Within r2SCAN with spin-orbit coupling, Al2TeSe2 in I41md, #109 is found to have a share of Rashba's pattern in the conduction edge's spins in r2SCAN of 88 %, a share of the conduction edge's spins on one axis in r2SCAN of 69 %, an overall share of the conduction edge's spins on one axis in r2SCAN of 46 % and a valley splitting of the valence edge in r2SCAN of 0.000 meV.

Within r2SCAN with spin-orbit coupling, K2PdC2 in P-3m1, #164 is found to have a share of Rashba's pattern in the conduction edge's spins in r2SCAN of 0.00 % and a valley splitting of the valence edge in r2SCAN of 0.000 meV.